DFT results

Compound & Space group & Case & Theory & Remark & Result \\
\hline
TaW4Ge2Si8 & I4/mmm & Ga substituting for Ge, 25% Ga & PBEsol & - & D(E) averaged from about 0.4 eV below to about 0.4 eV above E$_F$ 0.196 states/eV per atom \\
RuCrMo$_2$N$_4$ & P3m1 & - & r2SCAN-L & - & D(E) averaged from about 0.4 eV below to about 0.4 eV above E$_F$ 0.671 states/eV per atom \\
Hf$_3$Si$_2$ & P4/mbm & Ga$_{\mathrm{Hf}}$ center (4-fold site), 1 of 18 replaced & AM05 & - & D(E) averaged from about 0.4 eV below to about 0.4 eV above E$_F$ 0.577 states/eV per atom \\
SnV$_7$ & I4/mmm & Cr$_{\mathrm{V}}$ center (8-fold site), 1 of 28 replaced & r2SCAN+SOC & - & D(E) averaged from about 0.4 eV below to about 0.4 eV above E$_F$ 1.083 states/eV per atom \\
Si$_8$C$_7$Ge & Pmm2 & - & rVV10 & - & D(E) averaged from about 0.4 eV below to about 0.4 eV above E$_F$ 0.067 states/eV per atom \\
Sn$_2$Mn$_2$Ba & I4/mmm & He$_{\mathrm{i}}^{×}$ center, 25 atoms per supercell & r2SCAN & - & D(E) averaged from about 0.4 eV below to about 0.4 eV above E$_F$ 0.276 states/eV per atom; total spin moment m$_s$ of the cell 0.000 Bohr magnetons; maximum local spin moment 4.252 Bohr magnetons \\
Al$_5$GaFe$_{10}$ & C2 & - & r2SCAN+rVV10 & doubtful: the cell's symmetry or starting geometry may have kept it from a lower structure & D(E) averaged from about 0.4 eV below to about 0.4 eV above E$_F$ 0.533 states/eV per atom; spin polarization around the Fermi energy -49.33 %; maximum local spin moment 2.713 Bohr magnetons \\
Al$_3$Cu & P$\bar{3}$m1 & - & r2SCAN-L & - & D(E) averaged from about 0.4 eV below to about 0.4 eV above E$_F$ 0.356 states/eV per atom \\
half-Heusler PdMgSb & - & Sn$_{\mathrm{Sb}}$ center, 12.5% Sn doping & r2SCAN+SOC & - & D(E) averaged from about 0.4 eV below to about 0.4 eV above E$_F$ 0.358 states/eV per atom \\
CoMgK$_2$H$_6$ & P$\bar{3}$ & K$_{\mathrm{i}}^{×}$ center, 30 atoms per supercell & rev-vdW-DF2 & - & D(E) averaged from about 0.4 eV below to about 0.4 eV above E$_F$ 0.198 states/eV per atom; spin polarization around the Fermi energy 35.79 %; total spin moment m$_s$ of the cell 3.831 Bohr magnetons; maximum local spin moment 0.792 Bohr magnetons \\
AlIn$_2$Sb$_3$ & P1 & Zn$_{\mathrm{Al}}$ center, 1 of 6 replaced & PBEsol & - & D(E) averaged from about 0.4 eV below to about 0.4 eV above E$_F$ 0.396 states/eV per atom \\
Ga$_2$InSb$_3$ & C2 & Al$_{\mathrm{In}}$ center, 1 of 6 replaced & PBEsol & - & D(E) averaged from about 0.4 eV below to about 0.4 eV above E$_F$ 0.381 states/eV per atom \\
Sn3Si3C2 & Pmm2 & - & LAK & - & D(E) averaged from about 0.4 eV below to about 0.4 eV above E$_F$ 0.122 states/eV per atom \\
Fe$_8$Mn$_3$Si$_5$ & Pm$\bar{3}$m & V$_{\mathrm{Si}}^{×}$ center (site 2 of 3), 32 atoms per supercell & optPBE-vdW & - & D(E) averaged from about 0.4 eV below to about 0.4 eV above E$_F$ 0.711 states/eV per atom; spin polarization around the Fermi energy 69.32 %; total spin moment m$_s$ of the cell 14.01 Bohr magnetons; maximum local spin moment 2.308 Bohr magnetons \\
1T-ZrTe$_2$ & - & - & r2SCAN+rVV10 & - & D(E) averaged from about 0.4 eV below to about 0.4 eV above E$_F$ 0.251 states/eV per atom \\
β-CuPd & - & Zr$_{\mathrm{Cu}}$ center, 1 of 16 replaced & MGGAC & doubtful: the average over energy may be far from the value at the Fermi level itself, and can even change the other way & D(E) averaged from about 0.4 eV below to about 0.4 eV above E$_F$ 0.379 states/eV per atom \\